Simulation summary

Formula	Space group	Case	Method	Remark	Result
ferroelectric LiO3Ta	R3c	Al on the Li site (Al_Li)	DD-RSH-CAM	-	double donor level (2+/+) below E_c 0.63 eV
F on O's site in amorphous Ga-Zn oxide (Ga:Zn = 1:2)	-	mean over 3 sites with 2 Ga + 1 Zn around the replaced O	hybrid DFT (HSE06)	a learned potential made the glass; not checked against measurements; some of its traps are shallow in r2SCAN, and may ionise in a larger cell	transition level (+/−) below E_c -0.45 eV